Calculated properties

At the r2SCAN+rVV10 level, the reaction O-AlMe(OiPr)* → O-AlMe(OH)* + MeCH=CH2 (alkene elimination; following O-H* + AlMe2(OiPr) → O-AlMe(OiPr)* + CH4; the grafted Al is bonded to one O and one OH of the surface) on hydroxylated α-Al2O3(0001) surface (15.3 bridging OH nm⁻²) (surface supercell of 1.37 nm²) shows a length of the new O-H bond in the product (shorter of two) of 0.96 Å and a length of the new O-H bond in the product (longer of two) of 0.98 Å.